According to r2SCAN, orthorhombic BeB$_{2}$C$_{2}$ in #59 has a formation energy of -0.15 eV/atom.

At the r2SCAN level, tetragonal Mo$_{4}$NiH$_{5}$ in #87 shows a formation energy of 0.06 eV/atom.

According to PBE, Sr2Mn2O5 in Pbam has a formation energy of -2.27 eV/atom.

According to r2SCAN, monoclinic K$_{4}$As$_{4}$O$_{9}$ in #6 has a formation energy of -1.66 eV/atom.

Experimentally, MgC2O4 (phase not stated) has a formation enthalpy of -1269 kJ/mol (298 K). At the r²SCAN+rVV10 level, MgC2O4 in P21/c shows a formation energy of -1.81 eV/atom.

At the HSE06 level, CoFe3O6 in R3 shows a formation energy of -1.60 eV/atom.

At the rev-vdW-DF2 level, LuOF in R-3m shows a formation energy of -3.85 eV/atom.

Measurements on Sr(N3)2 (Fddd) find a formation enthalpy of 8.8 kJ/mol (298 K). At the r2SCAN level, tetragonal strontium azide in #141 shows a formation energy of -0.12 eV/atom.

According to r2SCAN, orthorhombic NiPt(CN)$_{4}$ in #65 has a formation energy of 0.23 eV/atom.

At the r²SCAN+rVV10 level, monoclinic Cs$_{3}$W$_{5}$S$_{10}$F$_{3}$ in #5 shows a formation energy of -1.45 eV/atom.

According to r²SCAN+U+rVV10, tetragonal Rb$_{2}$MgCrCl$_{6}$ in #139 has a formation energy of -1.98 eV/atom.

According to PBE, cubic Dy$_{4}$Ir$_{7}$Sb$_{6}$ in #229 has a formation energy of -0.66 eV/atom.

At the r2SCAN level, monoclinic Li$_{4}$FeSbO$_{6}$ in #5 shows a formation energy of -1.99 eV/atom.

At the r²SCAN+U level, orthorhombic CsCoFeO$_{4}$ in #17 shows a formation energy of -1.37 eV/atom.

According to PBE, trigonal ScTiFe$_{4}$ in #164 has a formation energy of -0.27 eV/atom.

As measured, GdN (rock salt, Fm-3m) has a formation enthalpy of -331 kJ/mol. At the r2SCAN level, GdN in P63/mmc shows a formation energy of -1.66 eV/atom.

At the r2SCAN level, Pb2ZnOsO6 in C2/m shows a formation energy of -1.26 eV/atom.

At the PBE0 level, orthorhombic CsRb$_{2}$F$_{6}$ in #71 shows a formation energy of -1.88 eV/atom.

According to r²SCAN+rVV10, tetragonal MnRhP in #129 has a formation energy of -0.63 eV/atom.

According to r2SCAN, monoclinic ordered Hg$_{0.5}$Cd$_{0.5}$P$_{2}$N$_{4}$ in #5 has a formation energy of -0.32 eV/atom.

According to r2SCAN, rhombohedral Be$_{6}$Ti$_{5}$N$_{9}$ in #166 has a formation energy of -1.52 eV/atom.

At the HSEsol level, orthorhombic BaAu$_{2}$SnS$_{4}$ in #20 shows a formation energy of -0.86 eV/atom.

According to PBE, cubic MoOs$_{2}$Zn in #225 (spin-restricted) has a formation energy of 0.16 eV/atom.

According to r2SCAN, rhombohedral Cu$_{2}$Cr$_{3}$SbSe$_{8}$ in #166 has a formation energy of -0.60 eV/atom.

At the r²SCAN+U level, tetragonal Mg$_{6}$CdV$_{2}$O$_{12}$ in #141 shows a formation energy of -2.64 eV/atom.

At the r2SCAN level, orthorhombic U$_{2}$NSe$_{2}$ in #59 shows a formation energy of -1.71 eV/atom.

According to PBE, hexagonal Hf$_{3}$Nb$_{2}$Si$_{3}$ in #193 has a formation energy of -0.77 eV/atom.

According to PBE, hexagonal VWC$_{2}$ in #194 has a formation energy of -0.30 eV/atom.

At the r²SCAN+U level, Co3Al3Cr2O12 in R3 shows a formation energy of -2.30 eV/atom.

At the r2SCAN level, Mo2MnRu4Sn in P4/mmm shows a formation energy of -0.04 eV/atom.

As measured, CaO2 (I4/mmm) has a formation enthalpy of -652.7 kJ/mol (298 K). At the r2SCAN level, hexagonal calcium peroxide in #194 shows a formation energy of -2.02 eV/atom.

According to r2SCAN, cubic ScCoH$_{6}$ in #216 has a formation energy of -0.35 eV/atom.